| Crystal | Space group | Method | Remark | Result |
|---|---|---|---|---|
| BiLaO<sub>6</sub>Zr | #149 | HSE06+BSE | doubtful | binding energy of the first direct exciton 0.742 eV; n at 589 nm including e–h interaction 2.227 |
| BiRbSr | #129 | PET-OMat-S (machine-learned potential) | - | Voigt–Reuss–Hill shear modulus 6.26 GPa; Young's modulus (Voigt–Reuss–Hill average) 16.26 GPa; elastic modulus C<sub>11</sub> 25.67 GPa; elastic modulus C<sub>12</sub> 3.79 GPa; elastic modulus C<sub>13</sub> 9.69 GPa; elastic modulus C<sub>33</sub> 23.36 GPa |